{"formula": "bixbyite In2O3", "sg": "No. 206", "case": "zinc substitutional on indium complexed with an aluminum substitutional on indium, charge -1, on the In site with 6 O at 2.18 Å and the In site with 6 O at 2.13 to 2.23 Å, atom: Al with 6 O at 1.92 to 2.03 Å, part of the defect", "xc": "PBEsol ΔSCF on r²SCAN geometries", "remark": "such values missed their lab check, which had only other elements", "ΔEB(Al 2p) relative to Al_In (q = 0) [eV]": -0.48}
{"formula": "4H-SiC(0001) with an overlayer of Al2O3", "case": "Al atom (bonded to 3 O at 1.77 to 2.17 Å and 1 C at 1.91 Å; 2.1 Å from the defect's centre; 0.9 Å into the amorphous Al2O3 from the interface at the C face (000-1) of 4H-SiC) at an O vacancy (charge +2; 1.8 Å into the amorphous Al2O3 from the interface at the C face (000-1) of 4H-SiC) in a stack", "xc": "r²SCAN ΔSCF on HSE06 geometries", "remark": "atoms' shifts narrowly missed their lab check; one small model of the interface; includes a wider rearrangement of the stack; atoms move off their sites; the frozen core made Al's shifts 12% off in test molecules", "Al 2p chemical shift from the average binding energy in the bulk-like region of the amorphous Al2O3 in the absence of the defect [eV]": 0.58}
{"formula": "amorphous ZrO2 on amorphous Al2O3", "case": "Al atom (bonded to 4 O at 1.71 to 1.72 Å; 2.2 Å from the defect's centre; 1.5 Å into the amorphous Al2O3 from the interface) at an O vacancy (charge +2; 2.0 Å into the amorphous Al2O3 from the interface) in a stack", "xc": "r²SCAN ΔSCF on HSE06 geometries", "remark": "atoms' shifts narrowly missed their lab check; one small model of the interface; includes a wider rearrangement of the stack; the frozen core made Al's shifts 12% off in test molecules", "Al 2p chemical shift from the average binding energy in the bulk-like region of the amorphous Al2O3 in the absence of the defect [eV]": -0.23}
{"formula": "HfZrO4", "sg": "Pc", "case": "Al on Hf's site next to Sr on Hf's site, polar orthorhombic phase, Hf and Zr in alternate (001) planes, charge -3, atom: Al with 5 O at 1.82 to 2.18 Å, part of the defect", "xc": "HSE06 ΔSCF on r²SCAN geometries", "remark": "such values missed their lab check, which had only other elements", "ΔEB(Al 2p) relative to Al_Hf (q = -1) [eV]": -0.48}
{"formula": "rhombohedral perovskite AlLaO3", "case": "nickel substitutional on aluminum, charge +1, atom: Al with 6 O at 1.87 to 1.98 Å, 3.8 Å from the defect", "xc": "r²SCAN ΔSCF", "remark": "such values missed their lab check, which had only other elements", "Al 2p core-level shift relative to the perfect crystal [eV]": 0.17, "initial-state Al 2p binding-energy shift with respect to the pristine crystal [eV]": 0.23, "final-state relaxation contribution to the Al 2p BE shift from the perfect-lattice value [eV]": -0.06}
{"formula": "monoclinic HfO2", "sg": "P21/c", "case": "Al on Hf's site next to La on Hf's site, charge -2, atom: Al with 6 O at 1.83 to 2.15 Å, part of the defect", "xc": "r²SCAN ΔSCF", "remark": "such values missed their lab check, which had only other elements", "ΔEB(Al 2p) relative to Al_Hf (q = -1) [eV]": -0.47, "initial-state contribution to the Al 2p core-level shift relative to substitutional Al on the Hf site in charge state -1 [eV]": -0.48, "final-state contribution to the Al 2p core-level shift relative to Al on the Hf site in charge state -1 [eV]": 0.01}
{"formula": "amorphous Al2O3 on monolayer MoS2", "case": "Al atom (bonded to 4 O at 1.81 to 1.85 Å and 1 F at 2.04 Å; bonded to the added F; 3.0 Å into the amorphous Al2O3 from the interface) at an O dangling bond (backed by two Al) with F in place of the O (charge 0; 2.0 Å into the amorphous Al2O3 from the interface) in a stack", "xc": "HSE06 ΔSCF on HSE06+D3(BJ) geometries", "remark": "atoms' shifts narrowly missed their lab check; one small model of the interface; the frozen core made Al's shifts 12% off in test molecules", "Al 2p core-level shift relative to the same atom in the defect-free structure [eV]": 0.28}